Computed values

compound	space group	system	method	average volume per atom [Å³/atom]
PdCuAuSn	Pmm2, No. 25	-1.2% isotropic strain within the (100) plane	MACE-MPA-0 (machine-learned potential)	16.7
RhCo₄	R3̄m, No. 166	uniaxial strain ε = +1.5% along [0001]	PET-OMat-S (machine-learned potential)	11.8
Hg₂Mg₃S₄Se	R3m, No. 160	-2% isotropic strain within the (0001) plane	SevenNet-0 (machine-learned potential)	24.7
TiMoSi₂	Pmm2, No. 25	+1.5% isotropic strain within the (001) plane	r2SCAN	14.7